Simulation summary

La8Ru2In [C2/m] by r2SCAN => In quadrupolar coupling magnitude 65.6 MHz, max. NQR freq. (In) 10.6 MHz
Fe2IrRh6 [C2/m] by r2SCAN => ηQ(Fe) 0.63, EFG tensor eigenvalue Vzz for Ir 4.95 ×10²¹ V/m², ηQ(Ir) 0.71, Ir quadrupolar coupling magnitude 97.6 MHz, max. NQR freq. (Ir) 52.7 MHz
BaPdAuSn2 [P4/nmm] by r2SCAN => EFG tensor eigenvalue Vzz for Au -1.82 ×10²¹ V/m², ηQ(Au) 0.00, Au quadrupolar coupling magnitude 24.0 MHz, max. NQR freq. (Au) 12.0 MHz
anti-ReO3 copper nitride, Mg_Cu, equilibrated with the crystal's decomposition phases by r2SCAN with HSE06 band edges (remark: further charges may be stable) => ΔEf(q = +1) with the Fermi energy at the VBM -0.02 eV